{"compound": "Fe10CoPt", "space_group": "P-1", "method": "DFT (PBEsol)", "volume [Å³ per atom]": 11.6}
{"compound": "Cd4Sb2S", "space_group": "I4/mmm", "method": "PET-MAD-S 1.6 (machine-learned potential)", "volume [Å³ per atom]": 27.8}
{"compound": "Ti8Co6PdPt", "space_group": "P2/m", "method": "DFT (PBEsol)", "remark": "doubtful", "volume [Å³ per atom]": 13.4}
{"compound": "TiFeCoGa", "space_group": "F-43m", "method": "DFT (PBEsol)", "volume [Å³ per atom]": 11.8}